Computed values

compound & space group & case & measured & method & remark & result \\
\hline
CuCd$_{2}$GaSe$_{4}$ & I$\bar{4}$2m & - & - & PBEsol+D3(BJ) & - & enthalpy of formation -0.42 eV per atom \\
Si$_{2}$CGe & P$\bar{4}$m2 & - & - & PW91 & - & average DOS within approximately ±0.2 eV of the Fermi level 0.216 states/eV per atom; mean Fermi velocity ⟨v$_{F}$⟩ 5.016 10⁵ m/s \\
Pb$_{4}$GeSn$_{3}$ & P2 & -2% uniaxial deformation along [001] & - & PBEsol+SOC & - & average DOS within approximately ±0.2 eV of the Fermi level 0.141 states/eV per atom \\
MoNb2N3 & P-3m1 & - & - & r2SCAN & - & average DOS within approximately ±0.2 eV of the Fermi level 0.512 states/eV per atom \\
HfZr2NbO8 & I-42m & - & - & optB88-vdW & - & calculated band-gap energy 0.00 eV \\
yttrium(III) oxide (Y$_{2}$O$_{3}$) & P$\bar{3}$m1 & using the La$_{2}$O$_{3}$ cell parameters & unstrained Y2O3 (Ia-3): electronic permittivity = 3.64, refractive index = 1.87 (at 5000 nm) & PBEsol & - & lowest optical phonon frequency at Γ (imaginary shown as negative) -71.55 cm⁻¹; average electronic part of the relative permittivity 4.498; long-wavelength refractive index n$_{∞}$ averaged over polarisation directions 2.121; birefringence n$_{∥}$ − n$_{⊥}$ relative to the optic axis -0.008 \\
WGeSi & I4mm & - & - & TPSS & - & average DOS within approximately ±0.2 eV of the Fermi level 0.136 states/eV per atom \\
ZrTaNb$_{2}$N$_{4}$ & P3m1 & biaxially strained by +2.4% in the (0001) plane & - & LDA & - & average volume per atom 10.9 Å³/atom \\
In$_{3}$GaP$_{2}$As$_{2}$ & Cm & - & - & r2SCAN & - & unit-cell edge length a 13.81 Å; lattice parameter b 4.165 Å; lattice parameter c 7.232 Å; theoretical density 5.075 g/cm³; avg. NN distance r$_{NN}$ 2.485 Å; cell angle beta (conventional cell) 99.93 ° \\
TaW$_{3}$ & Ama2 & - & - & r2SCAN+rVV10 & - & average DOS within approximately ±0.2 eV of the Fermi level 0.606 states/eV per atom \\
YGa2AlN4 & R3m & - & - & r2SCAN & - & average volume per atom 10.4 Å³/atom \\
yttrium orthoaluminate (YAlO$_{3}$) & R32 & - & - & WC & doubtful & m$_{h}$* (harmonic average over directions) 1.690 mₑ \\